the (100) ordered Mg0.4Cd0.6S0.6Se0.4 surface (No. 44) (4.2 Å thick film) was studied in SG4 (remark: doubtful: it includes the strain energy of another functional's geometry), where its surface energy σ equals 0.4 J/m^2.
Within r2SCAN, a (110)-oriented surface of Mg-Hf-Ni-Zn compound MgHfNiZn (No. 216) (8.9 Å thick film) is found to have a surface energy σ of 1.6 J/m^2.
Within PBEsol, the (101) GeSY surface (No. 129) (17.2 Å thick film) is found to have a surface energy σ of 0.9 J/m^2.
When InP (F-43m) is measured, the surface energy is 0.86 J/m² ((110) face, fracture surface energy). Within r2SCAN, a (001)-oriented surface of indium phosphide (InP) (No. 136) (10.4 Å thick film) is found to have a surface energy σ of 0.7 J/m^2.
Within PET-OMat-S (machine-learned potential), the (100) ordered Cd0.2Hg0.8Se0.8Te0.2 surface (No. 119) (8.8 Å thick film) is found to have a surface energy σ of 0.1 J/m^2.
The (110) surface of PdCuZnAl (F-43m) (6.3 Å film) was studied in HSE06 (remark: doubtful: it includes the strain energy of another functional's geometry), where its surface energy σ equals 1.3 J/m^2.
A (100)-oriented surface of titanium zinc silicide (Ti2Zn5Si) (No. 55) (10.9 Å thick film) was studied in r2SCAN, where its surface energy σ equals 2.0 J/m^2.
Within PET-OMAD-S (machine-learned potential), the (100) surface of VCoGe (Pnma) (8.9 Å film) is found to have a surface energy σ of 2.3 J/m^2.
Within HSE06, a (010)-oriented surface of copper titanium germanide (CuTiGe) (No. 62) (7.6 Å thick film) (remark: doubtful: it includes the strain energy of another functional's geometry) is found to have a surface energy σ of 1.9 J/m^2.
Within N12, a (11-20)-oriented surface of molybdenum zinc indium fluoride (MoZnInF6) (No. 149) (11.0 Å thick film) (remark: doubtful: it includes the strain energy of another functional's geometry) is found to have a surface energy σ of 0.4 J/m^2.
Experimentally, Nb (Im-3m) has a mean surface energy of 2.1 J/m² (high temperature, printed temperature unit doubtful). Within MACE-MPA-0 (machine-learned potential), the (10-10) surface of Nb (P63/mmc) (4.7 Å film) is found to have a surface energy σ of 1.8 J/m^2.
Within r2SCAN, a (10-10)-oriented surface of Mg-Mn-Ni compound Mg2MnNi3 (No. 194) (8.4 Å thick film) is found to have a surface energy σ of 1.6 J/m^2.
A (010)-oriented surface of copper cadmium indium selenide (CuCd2InSe4) (No. 8) (6.3 Å thick film) was studied in r2SCAN, where its surface energy σ equals 0.4 J/m^2.
The (010) surface of BaI4 (P-1) (15.7 Å film) was studied in HSE12 (remark: doubtful: it includes the strain energy of another functional's geometry), where its surface energy σ equals 0.1 J/m^2.
A (100)-oriented surface of Hf-Pd-Cu compound HfPd2Cu (No. 139) (5.9 Å thick film) was studied in SevenNet-0 (machine-learned potential), where its surface energy σ equals 1.5 J/m^2.
Within PBEsol, the (110) BPSi2 surface (No. 122) (8.8 Å thick film) is found to have a surface energy σ of 1.9 J/m^2.
The (100) surface of Sr2As (I4/mmm) (7.1 Å film) was studied in PBEsol, where its surface energy σ equals 0.5 J/m^2.
Within r2SCAN, a (110)-oriented surface of Sr-Zn-In compound Sr4ZnIn3 (No. 123) (11.1 Å thick film) is found to have a surface energy σ of 0.5 J/m^2.
A (110)-oriented surface of Sr-Au-Ag compound SrAuAg (No. 62) (6.0 Å thick film) was studied in optB88-vdW (remark: doubtful: it includes the strain energy of another functional's geometry), where its surface energy σ equals 1.1 J/m^2.
Within PET-MAD-S 1.6 (machine-learned potential), the (001) AsIrTe surface (No. 14) (12.4 Å thick film) is found to have a surface energy σ of 1.0 J/m^2.
Within PBEsol, a (001)-oriented surface of potassium mercury tin selenide (K2HgSnSe4) (No. 121) (10.4 Å thick film) is found to have a surface energy σ of 0.6 J/m^2.
The (11-20) surface of VWTaC3 (P3m1) (4.6 Å film) was studied in HISS+SOC (remark: doubtful: it includes the strain energy of another functional's geometry), where its surface energy σ equals 3.2 J/m^2.
A (010)-oriented surface of silver zinc gallium selenide (AgZnGaSe3) (No. 8) (4.0 Å thick film) was studied in SevenNet-0 (machine-learned potential), where its surface energy σ equals 0.2 J/m^2.
Within r2SCAN, the (001) surface of Ni2GeSi (P21/m) (5.7 Å film) is found to have a surface energy σ of 1.5 J/m^2.